KInO$_2$ (potassium indium oxide) (space group P6$_3$/mmc, hexagonal) (on the lattice of KRhO2) was studied in MN15, where its theoretical direct gap E$_g$,dir equals 6.341 eV.

As measured, unstrained SiC (cubic, F-43m) has a smallest direct gap of 6.0 eV (300 K). 2H-SiC (space group P63mc) (+0.75% biaxial strain in the (11-20) plane) was studied in GFN1-xTB (tight binding), where its theoretical direct gap E$_g$,dir equals 4.135 eV.